amorphous Si36N22C28H54 (SiCN:H, [H] = 39 at.%), reaction Si-H + HCl → Si-Cl + H2 of one molecule with one Si-H bond, at one 1.5 Å bond picked for a low transition state, with the attacked Si bonded to 1 H, 2 N and 1 C, and the leaving H to 1 Si, at the transition state | r2SCAN+rVV10 (remark: the glass is a bond-switching model) | net Bader charge of the silicon atom under attack 2.87 e | leaving H Bader charge -0.16 e | partial charge (Bader) on the molecule's Cl -0.71 e | Bader charge q(H) of the transferred atom 0.12 e